DFT results

hydroxyl-covered monoclinic ZrO<sub>2</sub>(-111) with a bridging OH density of 4.5 × 10¹⁴ cm⁻², surface Zr atom (bonded to 6 O, and to Cl of the adsorbate; 1.7 Å below the adsorbate-free surface's top heavy atom; one of 2 alike) beside intact adsorbed SiCl4, at a coverage of 0.75/nm² | PBEsol ΔSCF on r²SCAN+rVV10 geometries (remark: its lab check passed, but had no case like this; partly dissociated, with a bond stretched by over 18%; a bond of the surface opens; less sure for a transition metal in a compound) | binding energy offset of the zirconium 3d5/2 photoemission peak from the substrate's own peak: 0.16 eV
clean Rh(111) surface, band of the rock of CH3 bonded to In (the 3rd highest in wavenumber of 3 such; 2 modes per cell) at the reacting site after the step InMe3 → InMe2* + Me*, cell area 1.0 nm² | rev-vdW-DF2 (remark: not checked against measurements; the product may have lower forms) | integrated IR absorption intensity per cell, polarised along the surface normal: 0.5 km/mol
elementary step AlH(CH<sub>3</sub>)<sub>2</sub>* → AlH(CH<sub>3</sub>)* + CH<sub>3</sub>* over the Al termination of Al<sub>3</sub>Ti(110) in the presence of preadsorbed fluorine (15.0 atoms/nm²), surface cell area 1.4 nm² | optB88-vdW//rev-vdW-DF2 (remark: the same calculation in rev-vdW-DF2 missed its lab check on clean surfaces' barriers; the surface itself rearranges; the layer rearranges into a lower form than its reference; the layer has a lower arrangement that the search missed; the barrier may be too high, as the path starts above the reactants' lowest state; the saddle has no imaginary mode on a rigid slab; the layer rearranges into a higher form than its reference, and a lower one may exist; may include a further rebuilding of the surface; the saddle is mainly another motion than the bond's breaking) | reverse barrier referenced to the products adsorbed separately: 2.98 eV
AlTi<sub>2</sub>C (space group P6<sub>3</sub>/mmc, No. 194), Cl bound to the C vacancy | RPBE on rescaled r²SCAN geometries (remark: not checked against measurements) | log₁₀ c<sub>v</sub> for 50% Cl trapping at 100 °C (c<sub>v</sub> in vacancies per host atom): -28.7 | log₁₀ c<sub>v</sub> for 50% Cl trapping at 400 °C (c<sub>v</sub> in vacancies per host atom): -16.0 | log₁₀ c<sub>v</sub> for 50% Cl trapping at 800 °C (c<sub>v</sub> in vacancies per host atom): -10.1
the gas-phase addition MoO2(acac)2 + BCl3 → MoO(BCl2O)(acac)2Cl, acac: acetylacetonate | ωB97M-V//ωB97X-D3(BJ) (remark: not checked against measurements) | H(TS) − ΣH(isolated starting reactants) at 298 K for step 2 of 2 on the singlet path: -17.7 kJ mol⁻¹
rutile SnO<sub>2</sub>(110) bearing terminal and bridging OH at 4.7 and 4.7 nm⁻² respectively, surface O atom (bonded to H and Sn, and to In of the adsorbate; donating an H bond to O; 0.1 Å above the adsorbate-free surface's top heavy atom) beside the adsorbed product of the step O-H* + InMe3 → O-InMe2* + CH4, at a coverage of 0.78/nm² | r²SCAN ΔSCF on r²SCAN+rVV10 geometries (remark: its lab check passed, but had no case like this; the product may have lower forms) | O 1s core ionization energy (relative to the vacuum level of the surface with no adsorbate, calibrated using one experimental peak): 537.10 eV | binding energy offset of the oxygen 1s photoemission peak from the substrate's own peak: 1.10 eV | O 1s XPS shift due to initial-state effects, measured from the substrate's own peak: 0.19 eV | O 1s final-state shift vs. the substrate line: 0.91 eV
SiH<sub>3</sub>CH<sub>3</sub>* → SiH<sub>2</sub>CH<sub>3</sub>* + H* on CoSi<sub>2</sub>(111), Si-terminated, 1.3 iPr-amd nm⁻² precoverage, 1.49 nm² cell, iPr-amd: N,N'-diisopropylacetamidinate | harmonic transition-state theory on rev-vdW-DF2 (remark: this method missed its lab check on clean surfaces' barriers) | log10 k<sub>fwd</sub> (s⁻¹) at 200 °C: 4.0 | log10 k<sub>fwd</sub> (s⁻¹) at 300 °C: 5.2 | log10 k<sub>fwd</sub> (s⁻¹) at 400 °C: 6.1 | log10 of the reverse reaction rate per site in s⁻¹ at unit coverages and 300 °C: 0.7 | log10 γ (reaction probability per gas-phase collision with the surface, no blocking by the layer, 300 °C): -7.3
bare TiN(100) slab, one impact of a neutral 15 eV Ar atom, θ = 0°, aim point 0.1 Å from the topmost Ti, impact parameter 0.10 Å to an Ti at depth 0.2 Å and 0.10 Å to an N at depth 2.2 Å, T = 0 K, depth positive below the host's top atom, negative above | r²SCAN molecular dynamics (remark: one trajectory, not a mean) | total kinetic energy of the slab atoms after 1.3 fs: 0.00 eV | total kinetic energy of the slab atoms after 8.9 fs: 0.00 eV | total kinetic energy of the slab atoms after 16.6 fs: 0.00 eV | total kinetic energy of the slab atoms after 24.2 fs: 0.01 eV | total kinetic energy of the slab atoms after 32.7 fs: 0.73 eV | total kinetic energy of the slab atoms after 36.7 fs: 3.71 eV
a-Hf<sub>2</sub>Si<sub>2</sub>O<sub>5</sub>N<sub>2</sub>, reaction Hf-N + H2 → Hf-H + H-N of one molecule with one Hf-N bond, for one 2.05 Å bond between the attacked Hf (bound to 4 O, 1 N) and the leaving N (bound to 1 Si, 2 Hf, at 99° and 122° to the bond), selected for a low-energy transition state | PBE0-D3(BJ) on r²SCAN+rVV10 geometries (remark: barely checked against measurements; a learned potential made the glass; probably about 0.2 eV too low, to judge by coupled cluster on molecules; the search is unsure in glasses with a metal; the attacked bond doesn't fully break) | transition-state energy relative to the gas-phase molecule and pristine glass: 0.59 eV | transition-state energy above the molecule's lowest state beside the bond: 0.23 eV
single Mg atom adsorbed on Si(111) with a monolayer of H (one atop each top-layer Si atom) | DFT (PBEsol) (remark: the same calculation in r2SCAN+rVV10 missed its lab check on metal adatoms) | adsorption energy relative to the free atom (negative = bound): -0.123 eV
bixbyite In2O3 (space group Ia-3), N on O's site, charge -1, no free-carrier scattering, 1e20 defects/cm³, 300 K, relaxation-time approximation | HSE06 (partly with r²SCAN force constants) + T-matrix and Boltzmann transport (remark: the same calculation in r2SCAN missed its lab check on dopants that give free carriers; the defect's scattering is probably a little low) | frequency at which the cumulative κ<sub>L</sub> reaches 50% of its total: 1.6 THz | mean free path below which phonons carry 50% of the heat: 130 nm
Pb_1 on Ir(111) | r²SCAN+rVV10 (remark: this method missed its lab check on barriers) | adatom migration barrier for hopping in the most favorable direction: 0.094 eV
hydroxylated α-cristobalite SiO<sub>2</sub>(101) (single silanols, 4.9 OH/nm²), band of the O-H stretch of hydrogen-bonded OH bonded to Hf and Si (one mode per cell) at the reacting site after the step O-H* + HfI4 → O-HfI3* + HI, cell area 1.6 nm² | DFT (PBEsol) (remark: such values missed their lab check in r2SCAN+rVV10; the product may have lower forms) | harmonic frequency: 3183 cm⁻¹
amorphous InGaZnO_x (In/Ga/Zn molar ratio 1/1/4), O atom (bonded to 4 Zn; 3.74 Å from the defect) at an O vacancy holding one H (charge +1; as H on metal; the missing O was bonded to 1 Ga and 2 Zn; nearest metals Ga at 1.8 Å, Zn at 2.1 Å, Zn at 2.8 Å, Zn at 3.2 Å and Zn at 3.3 Å) | r2SCAN meta-GGA (remark: such values missed their lab check; a learned potential made the glass) | oxygen-17 quadrupolar coupling C_Q: 3.10 MHz | asymmetry parameter of the nuclear quadrupole interaction: 0.53
reaction of adsorbed NiCl<sub>2</sub> with adsorbed BH<sub>2</sub> to form adsorbed NiCl and BH<sub>2</sub>Cl on Ni(111) | rev-vdW-DF2 (remark: this method missed its lab check; only an estimate, as no saddle converged) | activation barrier with respect to the separately adsorbed reactants: 0.50 eV
TiSi (space group Pnma, No. 62), I<sub>i</sub> defect, another low-energy configuration, substitutional I on the Si sublattice with the ejected Si left off-lattice, I with 7 Ti and 4 Si neighbors and 0.10 Å from the closest Si site of the perfect crystal | r2SCAN meta-GGA (remark: not checked against measurements; the lowest interstitial has a host atom off its site, which may take a high barrier to reach; the small cell strains the interstitial, raising its energy) | ZPE-uncorrected site energy measured from the r2SCAN-preferred iodine site (coordination of 7 Ti and 4 Si, host silicon displaced off the lattice sites): 0.13 eV